Simulation summary

Compound & Symmetry & Case & Method & Remark & Result \\
\hline
Rh3Pt & I4/mmm & - & LDA & - & N(E) within ~0.2 eV of E$_F$ 1.408 states/eV per atom; Fermi velocity averaged over the Fermi surface 4.240 10⁵ m/s \\
HfFeIrZn & #216 & - & r2SCAN+rVV10 & doubtful: the run may have ended in a false, metastable or unconverged electronic or spin state & N(E) within ~0.2 eV of E$_F$ 1.276 states/eV per atom; Fermi velocity averaged over the Fermi surface 2.281 10⁵ m/s; spin polarisation of the electronic states near the Fermi level -63.77 %; largest on-site spin moment 2.456 μ_B \\
Ru3CN2 & Amm2 & on the lattice of Ta3CN2 & rev-vdW-DF2 & - & N(E) within ~0.2 eV of E$_F$ 0.765 states/eV per atom \\
MoWSi$_4$ & #65 & - & r2SCAN+SOC & - & N(E) within ~0.2 eV of E$_F$ 0.069 states/eV per atom \\
WH & #194 & (0001) plane strained biaxially by -4.5%, remaining dimensions unchanged & HSE06 & - & N(E) within ~0.2 eV of E$_F$ 0.260 states/eV per atom; Fermi velocity averaged over the Fermi surface 5.343 10⁵ m/s; E$_{strain}$ 94.81 meV atom⁻¹; average in-plane stress (σ$_{xx}$ + σ$_{yy}$)/2 (tensile > 0) -43.60 GPa \\
RuW2N3 & Cm & - & rev-vdW-DF2 & - & N(E) within ~0.2 eV of E$_F$ 0.302 states/eV per atom \\
tetragonal HfNbO₄ & No. 119 & pressure: 16 GPa & HSE03 & - & N(E) within ~0.2 eV of E$_F$ 0.496 states/eV per atom \\
TaWZr$_2$C$_4$ & #10 & - & HISS+SOC & - & N(E) within ~0.2 eV of E$_F$ 0.233 states/eV per atom \\
Ca$_2$AuZn$_3$ & #166 & - & PBEsol & - & N(E) within ~0.2 eV of E$_F$ 0.526 states/eV per atom; Hill-averaged shear modulus G$_H$ 31.68 GPa; Hill-averaged Young's modulus 81.85 GPa; C$_{11}$ 107.8 GPa; C$_{12}$ 43.63 GPa; C$_{13}$ 43.96 GPa \\
TaNbMn & #74 & - & r2SCAN & - & N(E) within ~0.2 eV of E$_F$ 0.726 states/eV per atom; spin polarisation of the electronic states near the Fermi level 46.86 %; largest on-site spin moment 2.249 μ_B \\
Ta3TiRh2 & P4mm & - & optB88-vdW & - & N(E) within ~0.2 eV of E$_F$ 0.872 states/eV per atom \\
Mg$_2$SbH & #129 & - & r2SCAN & - & N(E) within ~0.2 eV of E$_F$ 0.041 states/eV per atom \\
MoNi$_4$ & #166 & - & r2SCAN & doubtful & N(E) within ~0.2 eV of E$_F$ 1.250 states/eV per atom \\
MnPb$_2$ & #140 & - & optB86b-vdW & - & N(E) within ~0.2 eV of E$_F$ 0.701 states/eV per atom; largest on-site spin moment 3.583 μ_B \\
Mg$_6$Zn$_2$N & #225 & - & r2SCAN & - & N(E) within ~0.2 eV of E$_F$ 0.314 states/eV per atom \\
BaScMg2In2 & P-3m1 & - & vdW-DF-cx & - & N(E) within ~0.2 eV of E$_F$ 0.663 states/eV per atom \\
Sr$_2$RhAg & #123 & - & TM & doubtful & N(E) within ~0.2 eV of E$_F$ 0.291 states/eV per atom \\
AuIn & #141 & - & r2SCAN & - & N(E) within ~0.2 eV of E$_F$ 0.367 states/eV per atom; Fermi velocity averaged over the Fermi surface 11.23 10⁵ m/s \\
Rh$_5$Cu & #123 & external pressure of 4 GPa & SG4 & - & N(E) within ~0.2 eV of E$_F$ 1.260 states/eV per atom \\
Rh2PtCu3 & Amm2 & +6.75% shear strain between [100] and [010] & PBEsol & - & N(E) within ~0.2 eV of E$_F$ 1.145 states/eV per atom; E$_{strain}$ 19.55 meV atom⁻¹; τ 7.351 GPa \\
MgScAuCu & F-43m & - & HSE12s & - & N(E) within ~0.2 eV of E$_F$ 0.503 states/eV per atom; Fermi velocity averaged over the Fermi surface 6.771 10⁵ m/s \\
Ir$_2$PtNi & #119 & (001) plane strained biaxially by +1.5%, remaining dimensions unchanged & HSE06 & - & N(E) within ~0.2 eV of E$_F$ 0.874 states/eV per atom; Fermi velocity averaged over the Fermi surface 4.379 10⁵ m/s; E$_{strain}$ 13.46 meV atom⁻¹; average in-plane stress (σ$_{xx}$ + σ$_{yy}$)/2 (tensile > 0) 10.16 GPa \\
YNi3Zn2 & P6/mmm & on the lattice of YNi3Cu2 & BEEF-vdW & - & N(E) within ~0.2 eV of E$_F$ 0.580 states/eV per atom; largest on-site spin moment 0.000 μ_B \\
TaRuFeZn & #216 & - & r2SCAN & - & N(E) within ~0.2 eV of E$_F$ 0.814 states/eV per atom; Fermi velocity averaged over the Fermi surface 2.179 10⁵ m/s; spin polarisation of the electronic states near the Fermi level -84.48 %; largest on-site spin moment 1.567 μ_B \\
In$_3$As$_2$ & #164 & - & r2SCAN & - & N(E) within ~0.2 eV of E$_F$ 0.333 states/eV per atom \\
CaInAuAl & #36 & - & r2SCAN & - & N(E) within ~0.2 eV of E$_F$ 0.317 states/eV per atom \\
BaCaCu$_2$P$_2$ & #164 & - & r2SCAN & - & N(E) within ~0.2 eV of E$_F$ 0.154 states/eV per atom \\
PdTe2 & P-3m1 & - & r2SCAN & - & N(E) within ~0.2 eV of E$_F$ 0.459 states/eV per atom; Fermi velocity averaged over the Fermi surface 6.506 10⁵ m/s \\
L21 MnCo$_2$Al & - & under biaxial strain of +1.6% in the (001) plane & PBEsol & - & N(E) within ~0.2 eV of E$_F$ 0.563 states/eV per atom; Fermi velocity averaged over the Fermi surface 1.576 10⁵ m/s; spin polarisation of the electronic states near the Fermi level 80.29 %; largest on-site spin moment 2.604 μ_B; E$_{strain}$ 4.845 meV atom⁻¹; average in-plane stress (σ$_{xx}$ + σ$_{yy}$)/2 (tensile > 0) 4.314 GPa \\
LaPdCuZn & R3m & - & HSE06 & - & N(E) within ~0.2 eV of E$_F$ 0.471 states/eV per atom; Fermi velocity averaged over the Fermi surface 6.001 10⁵ m/s \\
CaGaSi & #74 & - & SG4 & - & N(E) within ~0.2 eV of E$_F$ 0.352 states/eV per atom \\
MoPd$_3$Zn$_2$ & #123 & - & LDA & - & N(E) within ~0.2 eV of E$_F$ 0.501 states/eV per atom \\